{"compound": "F⁺ fragment ion production via e⁻ + RuFCl → RuCl + F⁺ + 2e⁻ in the gas phase", "method": "CCSD(T)//ωB97X-D3(BJ)", "remark": "not checked against measurements", "thermochemical threshold energy at 0 K [eV]": 22.32}
{"compound": "Ge-substituted wurtzite AlN (cation-site fraction 12.5%) with compensating cation vacancies (cation-site fraction 4.17%)", "system": "fully relaxed, single Al₄₀Ge₆N₄₈ SQS", "method": "r2SCAN+rVV10", "mean Bader charge of Al [e]": 2.50, "mean Bader charge of Ge [e]": 2.08, "mean Bader charge of N [e]": -2.35}
{"compound": "hydrogen-terminated silicon (111) with one Si-H bond per top-layer atom", "system": "etch step (*Si)SiHCl2 + HF(g) → *SiH + SiHCl2F(g) (HF breaking the last Si-Si back bond), A_cell = 1.15 nm²", "method": "HSE06-D3(BJ)//r2SCAN+rVV10 with a CCSD(T) cluster correction", "remark": "not checked against measurements", "adsorption energy before reaction (negative if bound) [eV]": -0.16, "reaction energy (from the separated reactants to the separated products) [eV]": -1.02, "reaction energy (from the separated reactants to the adsorbed products, before desorption) [eV]": -1.28, "desorption energy of the gaseous product [eV]": 0.27}
{"compound": "Si–Cl cleavage of SiCl₃-Cl by F⁻ (in water)", "system": "with 3 extra explicit water molecules and 1 M etchant, via an associative route", "method": "r2SCAN-D4/SMD//B3LYP-D4", "remark": "this method missed its lab check; in ωB97M-V/SMD it lies below a neighboring minimum, so is no barrier from that side", "Gibbs energy of the first transition state relative to the separated reactants (Si-F forms, 25 °C) [kJ/mol]": 39.7}
{"compound": "thermal ALD of Ru on Ru(0001) from RuCp2, then O2, then H2", "system": "doses: 10 Pa for 2 s then 100 Pa for 10 s then 100 Pa for 10 s, with 5 s purges", "method": "a mean-field microkinetic model on optB88-vdW//rev-vdW-DF2 (worse than guessing on published processes)", "remark": "this model missed its lab check; the model has no sink for the precursor's carbon, so any that stays limits growth; no sign that the precursor is stable", "highest temperature of the ALD window (scanned from 50 to 400 °C) [°C]": 400}
{"compound": "Mg⁺ + F⁻ ion-pair channel in gas-phase electron–MgF collisions", "method": "B2GP-PLYP-D3(BJ)//ωB97X-D3(BJ)", "remark": "not checked against measurements", "thermochemical threshold energy at 0 K [eV]": 8.68}
{"compound": "amorphous InGaZnO_x (In/Ga/Zn molar ratio 4/2/3)", "system": "O atom (bonded to 2 In and 1 Ga; 3.21 Å from the defect) at an O vacancy (charge +2; the missing O was bonded to 1 In, 1 Ga and 1 Zn; nearest metals Zn at 2.0 Å, Ga at 2.5 Å, In at 2.5 Å, Zn at 3.2 Å and Ga at 3.6 Å)", "method": "HSE06 on r2SCAN geometries", "remark": "such values missed their lab check; a learned potential made the glass", "quadrupole coupling C_Q of ¹⁷O [MHz]": 4.70}
{"compound": "freestanding (1̄11)-oriented monoclinic HfO₂ (P21/c) thin film with a thickness of 3 cation layers", "system": "relaxed in-plane lattice parameters, as-cut surface areas, clean surfaces", "method": "r2SCAN+rVV10", "remark": "this method missed its lab check", "change from the bulk in the spacing between cation layers 1 and 2 (counted from the surface, mean of both faces) [%]": 1.5}
{"compound": "the gas-phase dissociative ionization e⁻ + ZnCl(Me-amd) → ZnCl⁺ + Me-amd + 2 e⁻", "system": "Me-amd: N,N'-dimethylacetamidinato", "method": "ωB97M-V//ωB97X-D3(BJ)", "remark": "not checked against measurements", "thermochemical threshold energy at 0 K [eV]": 12.57}
{"compound": "gaseous Ge(OH)(dmamp)⁻", "system": "doublet, rearranged, anion of: (1-dimethylamino-2-methyl-2-propoxo)(hydroxo)germanium", "method": "ωB97X-D3(BJ)", "remark": "the ion is at best metastable", "Hirshfeld charge on the Ge atom [e]": -0.20, "Hirshfeld spin population on the Ge atom": 0.81}
{"compound": "Cu(dmap)2 adsorbed on Al-terminated θ-CuAl2(001) precovered with 1.6 dmap per nm²", "system": "1.83 nm² cell, dmap: 1-dimethylamino-2-propoxide", "method": "rev-vdW-DF2", "remark": "the layer rearranges into a higher form than its reference, and a lower one may exist", "net Bader charge on the adsorbate [e]": -2.08, "work function change on adsorption [eV]": 0.37, "highest harmonic wavenumber of the adsorbate [cm-1]": 3055}
{"compound": "Ca:ZrO₂, monoclinic P21/c, with Ca on 3.12% of cation sites, compensating V_O on 1.56% and uncompensated V_O on 1.56% of O sites", "system": "fully relaxed, single Zr₃₁CaO₆₂ SQS", "method": "DFT-r2SCAN", "remark": "not checked against measurements", "shortest edge of the pseudocubic cell [Å]": 5.162, "middle edge of the pseudocubic cell [Å]": 5.226, "longest edge of the pseudocubic cell [Å]": 5.335}
{"compound": "polar orthorhombic Hf₀.₅Zr₀.₅O₂ (space group 29) with a cation-site Ge fraction of 6.25%", "system": "(111) layer biaxially strained by +1%, one Hf₁₅Zr₁₅Ge₂O₆₄ quasirandom cell, no configurational averaging", "method": "DFT-r2SCAN", "remark": "not checked against measurements", "computed band gap (counting any defect levels) [eV]": 4.46}
{"compound": "rock-salt MgO", "system": "Bᵢ diffusion, path: the lowest for long-range travel, charge -1", "method": "DFT-HSE06", "remark": "the supercell may bias an open shell's anisotropy; not checked against measurements", "slope of the migration barrier with tensile biaxial strain in the (001) plane (minimum over orientations) [meV/%]": -220, "slope of the migration barrier with tensile biaxial strain in the (001) plane (maximum over orientations) [meV/%]": 57, "slope of the migration barrier with tensile strain under uniaxial stress along [110] (minimum over orientations) [meV/%]": -170, "slope of the migration barrier with tensile strain under uniaxial stress along [110] (maximum over orientations) [meV/%]": 27}
{"compound": "β-CSi", "system": "Moᵢ defect", "method": "DFT-HSE06", "distance from the Mo atom to its nearest neighbour, C (charge +3) [Å]": 1.90, "distance from the Mo atom to its nearest neighbour, C (charge +2) [Å]": 2.00, "distance from the Mo atom to its nearest neighbour, Si (charge +1) [Å]": 2.15, "distance from the Mo atom to its nearest neighbour, Si (charge 0) [Å]": 2.13}
{"compound": "gas-phase reaction Al(C2H5)2(dmap) → Al(C2H5)2 + dmap", "system": "dmap: 1-dimethylamino-2-propoxide", "method": "PBE0-D3(BJ)", "remark": "not checked against measurements", "reaction enthalpy at 298 K [kJ/mol]": 541.3, "reaction entropy at 298 K and 1 bar [J/(mol K)]": 233}
{"compound": "zinc-blende GaAs", "space_group": "F-43m", "system": "vacancy of As, net spin 0 μB at charge +1 and 1 μB at charge 0", "method": "HISS", "remark": "one charge is never the lowest (negative U); such values missed their lab check", "vertical emission energy if radiative (electron capture at charge +1) [eV]": 0.08, "vertical photoionization energy (electron release from charge 0) [eV]": 1.00, "vertical emission energy if radiative (hole capture at charge 0) [eV]": 0.72, "vertical photoionization energy (hole release from charge +1) [eV]": 1.64}
{"compound": "bare TiN(100) slab", "system": "reaction Ru(EtCp)2 → C14H17Ru* + H* (by C-H scission, on the surface's metal atoms; Ru(EtCp)2 = bis(ethylcyclopentadienyl)ruthenium) at a full inhibitor layer of hexamethyldisilazane (bound by SiMe3(NHSiMe3) → Si2C6H18N* + ½ H2; 1.7 per nm²), 1.78 nm² surface unit cell, gas-phase pressure of 10 Pa", "method": "transition-state theory on optB88-vdW//r2SCAN+rVV10", "remark": "not checked against measurements; assumes that the H is carried off; its electronic state is in doubt; with estimated vibrations", "log10 of the net rate per site in s⁻¹, ignoring competing reactions (150 °C)": -14.4, "log10 of the net rate per site in s⁻¹, ignoring competing reactions (250 °C)": -11.8, "log10 of the net rate per site in s⁻¹, ignoring competing reactions (350 °C)": -10.0}
{"compound": "amorphous InGaZnO_x (In/Ga/Zn molar ratio 10/1/1)", "system": "O atom (bonded to 3 In at 2.05 to 2.07 Å), quenched structure 3, no defects", "method": "DFT-r2SCAN", "remark": "such values missed their lab check; a learned potential made the glass", "quadrupole coupling C_Q of ¹⁷O [MHz]": 5.68, "field-gradient asymmetry η": 0.41}
{"compound": "α-Al₂O₃", "system": "Mg_{Al}-F_{O} pair, most stable geometry for each charge state", "method": "DFT-HSE06", "remark": "not checked against measurements", "relaxation volume (charge 0) [Å³]": 4.9, "slope of the formation energy with tensile biaxial strain in the (001) plane (charge 0) [meV/%]": -125, "slope of the formation energy with tensile strain under uniaxial stress along [100] (charge 0, minimum over orientations) [meV/%]": -67, "slope of the formation energy with tensile strain under uniaxial stress along [100] (charge 0, maximum over orientations) [meV/%]": -20}
{"compound": "non-crystalline Ga-Zn oxide of metal composition Ga:Zn = 1:1", "system": "Zn atom (neighbours O at 1.90, 1.92 and 2.00 Å; nearest metal Ga at 2.63 Å; 4.88 Å from the defect) at an O vacancy holding one H (charge 0; as H on metal; the missing O was bonded to 1 Ga and 2 Zn; nearest metals Zn at 1.5 Å, Zn at 2.1 Å, Ga at 2.7 Å, Ga at 3.0 Å and Ga at 3.4 Å)", "method": "DFT-r2SCAN", "remark": "a learned potential made the glass; this form is never the stable one in HSE06", "net s spin on the atom (in its PAW sphere) [electrons]": 0.038, "net p spin on the atom (in its PAW sphere) [electrons]": 0.052, "net d spin on the atom (in its PAW sphere) [electrons]": 0.023}
{"compound": "8-cation-layer α-Al₂O₃(101̄0) slab (corundum, R3̄c) in vacuum", "system": "indexed on a 4.8 × 4.8 × 13.0 Å cell, 2×1 cell, bare, doped with 1 Y for Al per 123 Å² cell, dopants in the outermost cation layer", "method": "r2SCAN+rVV10", "remark": "this method missed its lab check", "segregation energy from the film's middle (negative if favorable) [eV per Y]": -2.087}
{"compound": "LuSi", "space_group": "Cmcm", "method": "r2SCAN+SOC", "remark": "not checked against measurements", "product ρλ of resistivity and mean free path (constant mean free path, along a) [×10⁻¹⁶ Ω m²]": 45.7, "product ρλ of resistivity and mean free path (constant mean free path, along b) [×10⁻¹⁶ Ω m²]": 31.2, "product ρλ of resistivity and mean free path (constant mean free path, along c) [×10⁻¹⁶ Ω m²]": 7.48, "product ρλ of resistivity and mean free path (constant mean free path, averaged over directions) [×10⁻¹⁶ Ω m²]": 16.0}
{"compound": "wurtzite AlN with Gd on 8.33% of the cation sites", "system": "(0001) film at 0% biaxial strain, one quasi-random Al44Gd4N48 cell", "method": "DFT-PBEsol", "remark": "not checked against measurements", "lattice constant a [Å]": 3.176, "lattice constant c [Å]": 5.039}